Simulation summary

compound; method; result
HCl adsorbed on Al/Cu-terminated θ-CuAl2(101); rev-vdW-DF2; "zero-point energy change on adsorption (ΔZPE) 0.01 eV; q_ads (Bader) -0.11 e; ΔΦ_ads at an area of 1.41 nm² per adsorbate 0.16 eV; highest harmonic vibrational frequency of the adsorbate 2324 cm⁻¹"
Ni(CO)4(ads) on Ni2Al3(10-11) with Al termination; rev-vdW-DF2; "zero-point energy change on adsorption (ΔZPE) -0.03 eV; q_ads (Bader) -4.81 e; ΔΦ_ads at an area of 1.21 nm² per adsorbate 0.83 eV; highest harmonic vibrational frequency of the adsorbate 1994 cm⁻¹"
P(CH3)3* on Al/Cu-terminated η2-CuAl(001), Miller indices in the b < c < a setting; rev-vdW-DF2; "zero-point energy change on adsorption (ΔZPE) 0.04 eV; q_ads (Bader) -0.10 e; ΔΦ_ads at an area of 1.23 nm² per adsorbate -0.97 eV; highest harmonic vibrational frequency of the adsorbate 3029 cm⁻¹"